DFT results

Task: estimate the PET-OMAD-S+D3(BJ) (machine-learned potential) result for hexagonal W$_2$Se$_3$Te in P$\bar{6}$m2.
Answer: bulk modulus 72 GPa

Q: What does GGA-PBEsol give for InMnGaF6 in P312 (+3% biaxial strain in the (0001) plane)?
A: The lowest optical phonon at the zone centre (negative if imaginary) is 52.75 cm⁻¹.

Task: estimate the HSE03 result for cubic Nb$_3$Se in Pm$\bar{3}$n.
Answer: lowest optical phonon at the zone centre (negative if imaginary) 112.9 cm⁻¹

Task: estimate the HISS result for Cd5Ag in P-6m2 (remark: doubtful).
Answer: density of states within about 0.2 eV of the Fermi level 0.168 states/eV per atom